1. dinickel silicide [Pnma], Zr dissolved, chemical-potential range limited by precipitation of the pure elements or by vacancies forming spontaneously, without other compounds as competing phases: optB86b-vdW on r²SCAN geometries (remark: the same calculation in r2SCAN missed its lab check; this route is in doubt) activation energy for Ni-vacancy-mediated diffusion at equilibrium under Ni-rich conditions, referenced to the most stable site 3.87 eV, equilibrium E_a for Ni-vacancy-assisted diffusion from the ground-state site, Si-rich 1.70 eV
2. trinickel silicide [Pm-3m], Ga dissolved, chemical-potential range limited by precipitation of the pure elements or by vacancies forming spontaneously, without other compounds as competing phases: optB86b-vdW on r²SCAN geometries (remark: the same calculation in r2SCAN missed its lab check; this route is in doubt) activation energy for Ni-vacancy-mediated diffusion at equilibrium under Ni-rich conditions, referenced to the most stable site 3.73 eV, equilibrium E_a for Ni-vacancy-assisted diffusion from the ground-state site, Si-rich 1.71 eV
3. Al3Ni2 [P-3m1], Zr dissolved, chemical-potential range limited by precipitation of the pure elements or by vacancies forming spontaneously, without other compounds as competing phases: RPBE on r²SCAN geometries (remark: the same calculation in r2SCAN missed its lab check; this route is in doubt) activation energy for Ni-vacancy-mediated diffusion at equilibrium under Ni-rich conditions, referenced to the most stable site 6.10 eV, equilibrium E_a for Al-vacancy-assisted diffusion from the ground-state site, Ni-rich 2.30 eV, equilibrium E_a for Ni-vacancy-assisted diffusion from the ground-state site, Al-rich 2.17 eV, activation energy for Al-vacancy-mediated diffusion at equilibrium under Al-rich conditions, referenced to the most stable site 3.33 eV